monoclinic Nb₂Mo₂CN₃ (P2/m), +1% uniaxial strain along [010] / PBEsol / average volume per atom 10.3 Å³/atom
orthorhombic TaNb (Cmmm) / r2SCAN / average volume per atom 18.1 Å³/atom
ZnCdAl (P4mm) / PBE+D3(BJ) / average volume per atom 18.3 Å³/atom
monoclinic CoAuAs₄ (C2/m) / rev-vdW-DF2 / average volume per atom 18.2 Å³/atom
triclinic Ag₂InAlO₄ (P1) / SevenNet-l3i5 (machine-learned potential) / average volume per atom 13.3 Å³/atom
monoclinic BaSrAl₂As₂ (Pm) / PBE / average volume per atom 28.5 Å³/atom
tetragonal Ti₅CoSb₂ (I4/mcm), -1.5% biaxial strain in the (100) plane / PET-OMAD-S (machine-learned potential) / average volume per atom 16.4 Å³/atom
cubic InAlO₃ (Pm3̄m), at 2 GPa / PBEsol / average volume per atom 9.8 Å³/atom